Simulation summary

- trigonal Ta2Sn3S2Se8 (P3m1): rev-vdW-DF2 volume 24.0 Å3/atom